Calculated properties

Crystal, Space group, Case, Functional, Result
Na2MgIrO4, P2/m, -, SevenNet-l3i5 (machine-learned potential), formation energy per atom -1.57 eV per atom
GaCuZr, "F-43m, No. 216", "(110) face, 10.5 Å film", HSE06 hybrid DFT, calculated band-gap energy 0.00 eV